Computed values

Q: What does r²SCAN+rVV10 give for simple cubic Sb?
A: The smallest antimony–antimony separation d_min is 3.07 Å.

Q: What does r²SCAN give for Y₆C₂AsS₃ (space group C2/m)?
A: The Y–C nearest-neighbor distance is 2.52 Å, the Y–S nearest-neighbor distance is 2.73 Å and the Y–As nearest-neighbor distance is 2.76 Å.

Task: estimate the r²SCAN+rVV10 result for grumiplucite (HgBi₂S₄).
Answer: Hg–S nearest-neighbor distance 2.36 Å and Bi–S nearest-neighbor distance 2.62 Å

Task: estimate the r²SCAN+rVV10 result for BiSr₂GeS₅ (space group Cmc2₁).
Answer: Ge–S nearest-neighbor distance 2.25 Å, Bi–S nearest-neighbor distance 2.58 Å and Sr–S nearest-neighbor distance 3.04 Å

Task: estimate the r²SCAN result for PuRhSc₂O₈ (space group Cmmm).
Answer: Rh–O nearest-neighbor distance 1.95 Å, Pu–O nearest-neighbor distance 2.03 Å and Sc–O nearest-neighbor distance 2.06 Å

Task: estimate the r²SCAN+rVV10 result for NpPb₂Li₂O₆ (space group P-3).
Answer: Li–O nearest-neighbor distance 1.95 Å, Np–O nearest-neighbor distance 2.06 Å and Pb–O nearest-neighbor distance 2.21 Å

Task: estimate the r²SCAN result for ZrTi2Au (space group Ama2).
Answer: Zr–Ti nearest-neighbor distance 2.59 Å, smallest titanium–titanium separation d_min 2.64 Å and Ti–Au nearest-neighbor distance 2.89 Å

Task: estimate the r²SCAN+rVV10 result for Rb3Y3US8 (space group R-3m).
Answer: U–S nearest-neighbor distance 2.72 Å, Y–S nearest-neighbor distance 2.75 Å and Rb–S nearest-neighbor distance 3.32 Å

Task: estimate the r²SCAN result for Zn₁₁CoY (space group C2/m).
Answer: Co–Zn nearest-neighbor distance 2.50 Å, smallest zinc–zinc separation d_min 2.51 Å and Y–Zn nearest-neighbor distance 3.09 Å

Q: What does r²SCAN give for RuVSrAs₂ (space group I-4m2)?
A: The Ru–As nearest-neighbor distance is 2.48 Å, the V–As nearest-neighbor distance is 2.48 Å and the Sr–As nearest-neighbor distance is 3.30 Å.

Task: estimate the r²SCAN result for La5Al4 (space group C2/m).
Answer: smallest aluminum–aluminum separation d_min 2.61 Å, La–Al nearest-neighbor distance 3.17 Å and smallest lanthanum–lanthanum separation d_min 3.24 Å

Task: estimate the r²SCAN result for WHfCaO₆ (space group P-31c).
Answer: W–O nearest-neighbor distance 1.92 Å, Hf–O nearest-neighbor distance 2.07 Å and Ca–O nearest-neighbor distance 2.40 Å

Q: What does r²SCAN+rVV10 give for ZrPd₂Se₃ (space group P2₁/m)?
A: The Pd–Se nearest-neighbor distance is 2.46 Å and the Zr–Se nearest-neighbor distance is 2.63 Å.

Task: estimate the r²SCAN+rVV10 result for ordered Cs₀.₅Rb₀.₅Li₂As (space group Pmm2).
Answer: Li–As nearest-neighbor distance 2.59 Å, Rb–Li nearest-neighbor distance 3.46 Å and Cs–Li nearest-neighbor distance 3.47 Å

Task: estimate the r²SCAN+rVV10 result for GdTeI (space group Pmmn).
Answer: Gd–I nearest-neighbor distance 3.06 Å and Gd–Te nearest-neighbor distance 3.08 Å

Task: estimate the r²SCAN result for In₂AgCu₂MgY₃ (space group Amm2).
Answer: Mg–Ag nearest-neighbor distance 2.74 Å, Cu–In nearest-neighbor distance 2.81 Å and Y–Cu nearest-neighbor distance 3.02 Å

Q: What does r²SCAN give for TaScCd₂O₆ (space group P2₁/c)?
A: The Ta–O nearest-neighbor distance is 1.99 Å, the Sc–O nearest-neighbor distance is 2.09 Å and the Cd–O nearest-neighbor distance is 2.26 Å.

Task: estimate the r²SCAN+rVV10 result for RhY₆Te₅ (space group C2/m).
Answer: Y–Rh nearest-neighbor distance 2.72 Å and Y–Te nearest-neighbor distance 3.10 Å

Task: estimate the r²SCAN+rVV10 result for LaK₂SbTe₄ (space group P2/m).
Answer: Sb–Te nearest-neighbor distance 3.11 Å, La–Te nearest-neighbor distance 3.22 Å and K–Te nearest-neighbor distance 3.47 Å

Q: What does r²SCAN+rVV10 give for InPb₂LiBr₆ (space group R3)?
A: The Li–Br nearest-neighbor distance is 2.75 Å, the Pb–Br nearest-neighbor distance is 2.98 Å and the In–Br nearest-neighbor distance is 3.12 Å.

Task: estimate the r²SCAN+rVV10 result for C10H10Fe2O6Se2Sn (space group P-1).
Answer: H–C nearest-neighbor distance 1.09 Å, C–O nearest-neighbor distance 1.15 Å, Fe–C nearest-neighbor distance 1.76 Å, C–Se nearest-neighbor distance 1.96 Å and Sn–C nearest-neighbor distance 2.14 Å

Task: estimate the r²SCAN result for PtNi (space group C2/m).
Answer: smallest nickel–nickel separation d_min 2.57 Å and Ni–Pt nearest-neighbor distance 2.58 Å

Q: What does r²SCAN give for Ni₄SmSi (space group Cmmm)?
A: The Ni–Si nearest-neighbor distance is 2.35 Å and the Sm–Ni nearest-neighbor distance is 2.79 Å.

Task: estimate the r²SCAN result for Mn2CuSnGe (space group Pmma).
Answer: Mn–Ge nearest-neighbor distance 2.39 Å, smallest copper–copper separation d_min 2.58 Å and Mn–Sn nearest-neighbor distance 2.72 Å

Q: What does r²SCAN give for ordered Mg₂RhGa₀.₅Al₀.₅ (space group P-6m2)?
A: The Rh–Al nearest-neighbor distance is 2.50 Å, the Rh–Ga nearest-neighbor distance is 2.50 Å, the smallest magnesium–magnesium separation d_min is 2.87 Å and the Mg–Rh nearest-neighbor distance is 2.87 Å.

Q: What does r²SCAN give for Ir₃Ca₂Si (space group R-3m)?
A: The Ir–Si nearest-neighbor distance is 2.53 Å and the Ca–Ir nearest-neighbor distance is 2.93 Å.

Q: What does r²SCAN give for Mg5In4Bi (space group P4/mmm)?
A: The Mg–In nearest-neighbor distance is 3.13 Å and the Mg–Bi nearest-neighbor distance is 3.21 Å.

Q: What does r²SCAN+U give for TaMnRa₂O₆ (space group I4/mmm)?
A: The Mn–O nearest-neighbor distance is 1.96 Å, the Ta–O nearest-neighbor distance is 1.97 Å and the Ra–O nearest-neighbor distance is 2.83 Å.

Q: What does r²SCAN+rVV10 give for In₂ZnCsBr₅ (space group I4/mcm)?
A: The Zn–Br nearest-neighbor distance is 2.41 Å, the In–Br nearest-neighbor distance is 3.26 Å and the Cs–Br nearest-neighbor distance is 3.67 Å.

Task: estimate the r²SCAN result for CoIr (space group Pnma).
Answer: smallest cobalt–cobalt separation d_min 2.59 Å and Co–Ir nearest-neighbor distance 2.59 Å

Q: What does r²SCAN give for Ag6Au5Sn (space group Immm)?
A: The smallest silver–silver separation d_min is 2.88 Å, the Ag–Au nearest-neighbor distance is 2.89 Å, the smallest gold–gold separation d_min is 2.90 Å and the Au–Sn nearest-neighbor distance is 2.91 Å.

Q: What does r²SCAN give for ScRu (space group Imma)?
A: The Sc–Ru nearest-neighbor distance is 2.71 Å.